Computed values

According to DFT-PBEsol, cubic KF in Fm-3m (+1% uniaxial strain along [001]) has a low-frequency dielectric constant of 6.2. Experimentally, unstrained KF (Fm-3m) has a static permittivity of 5.5 (table mostly at 300 K).

At the DFT (r2SCAN) level, orthorhombic TiSiO4 in Cmmm shows an E_f of -3.04 eV per atom.